Calculated properties

According to r2SCAN+D3(BJ), TiRe3S5Te3 in P3m1 has a heat of formation of -0.41 eV per atom.
According to PET-MAD-S 1.6 (machine-learned potential), trigonal ScIn5N6 in #156 has a K_0 of 138 GPa.